r²SCAN run on AlCuMg14O16 in Pmmm, No. 47 finished: electric field gradient Vzz at Cu = 9.57 ×10²¹ V/m², quadrupole asymmetry parameter for copper = 0.28, Cu quadrupolar coupling magnitude = 50.9 MHz, frequency of the uppermost Cu NQR line = 25.8 MHz, electric field gradient Vzz at Al = -4.38 ×10²¹ V/m², quadrupole asymmetry parameter for aluminum = 0.57
r²SCAN run on YMgZr in Pmmn finished: unscreened Drude plasma energy = 2.95 eV, smallest principal value of unscreened ħω_p = 2.19 eV, energy of the lowest plasmon mode = 12.86 eV, plasmonic quality factor −ε1/ε2 at 633 nm = 0.38, solar absorptance at zero transmittance = 35 %, fraction of daylight transmitted by a 10-nm-thick film = 20 %
r²SCAN run on BiIrTi in F-43m, No. 216 finished: elastic shear modulus = 51.9 GPa, Young's modulus of elasticity = 140 GPa, Poisson coefficient = 0.35, crystal density = 12.1 g/cm³, K = 151 GPa, universal elastic anisotropy (AU) = 0.01
r2SCAN+rVV10 run on CdTlSb in Pnma finished: K/μ = 3.37, P-wave velocity VP = 2.64 km/s, sound velocity vT (shear mode) = 1.22 km/s, vm = 1.37 km/s, TD = 133 K, minimum lattice thermal conductivity κ_min = 0.30 W m-1 K-1
r²SCAN run on AuCuZn6 in P-1, No. 2 finished: calculated band gap including spin-orbit coupling = 0.00 eV
r2SCAN+rVV10 run on ordered W0.75Mo0.25Te2 in P-6m2, No. 187 finished: per-atom electron population of the occupied Te(5p) states = 4.1, occupied Te 5p band centre relative to the VBM = -3.25 eV
r²SCAN run on PbAs2O4 in P21/c finished: ΔHf = -1.34 eV atom⁻¹
r2SCAN+rVV10 shifted to the HSE06 gap run on Rb4IBr3 in Cmmm finished: optical absorption edge at 1 μm⁻¹ (direct transitions only) = 5.16 eV, calculated offset of the absorption onset above the band gap = 0.14 eV, optical absorption edge at 10 μm⁻¹ (direct transitions only) = 6.11 eV, linear absorption coefficient (direct transitions, 589 nm) = 0.00 per μm, η_max of an ideal 0.5 μm thick solar cell (direct transitions only) = 0.0 %
r2SCAN+rVV10 run on NaIn2UBr8 in P2/m finished: absolute local spin moment on U including SOC = 2.22 μB
r²SCAN run on Al2AuCrIr2Ti2 in P-4m2, No. 115 finished: worst-axis resistivity scaling figure of merit ρ0 × λ = 22.7 ×10⁻¹⁶ Ω m², current spin polarisation P = 46 %
r²SCAN run on Y5Fe2Cu in I4/mcm finished: worst-axis resistivity scaling figure of merit ρ0 × λ = 40.6 ×10⁻¹⁶ Ω m², current spin polarisation P = 32 %
r²SCAN run on CoAg2Zn5 in I4/mmm finished: calculated electronic band gap = 0.00 eV